the reaction CHCHCHCHCHC* → CCHCHCHCHC* + H* on Al/Ru-terminated RuAl(110) | r2SCAN+rVV10//rev-vdW-DF2 (remark: the same calculation in rev-vdW-DF2 missed its lab check; the slab's lower magnetic state isn't used) | activation energy (Ea) relative to the adsorbed reactant state: 0.38 eV
indium zinc oxide (amorphous, 1 In per 2 Zn), Zn atom (bonded to 5 O; 3.35 Å from the defect) at interstitial H (charge +1; as a hydroxyl; nearest metals Zn at 2.5 Å, Zn at 2.6 Å, Zn at 2.6 Å, Zn at 2.7 Å and Zn at 2.9 Å) | LAK on r2SCAN geometries (remark: such values missed their lab check; a learned potential made the glass) | ⁶⁷Zn quadrupole coupling C_Q (eQV_zz/h): -8.4 MHz
a-InGaZnO (In:Ga:Zn = 2:1:2), In atom (bonded to 6 O; 3.89 Å from the defect) at an O vacancy holding two H (charge 0; as two H on metals; the missing O was bonded to 3 In and 1 Zn; nearest metals In at 2.0 Å, Zn at 2.1 Å, In at 2.2 Å, In at 2.3 Å and Zn at 3.6 Å) | HSE06 on r2SCAN geometries (remark: such values missed their lab check, which had only other elements; a learned potential made the glass) | ¹¹⁵In NQCC (C_Q): -326 MHz
alpha-quartz silica (P3_221, #154), V_O-C_Si, net spin 0 μB at charge +2 and 1 μB at charge +1, in a metastable form at charge +2 | DFT-HSE06 (remark: one charge is never the lowest (negative U)) | charge-state transition level (+/2+) referenced to the VBM: 3.11 eV | charge-state transition level (+/2+) under the CBM: 4.72 eV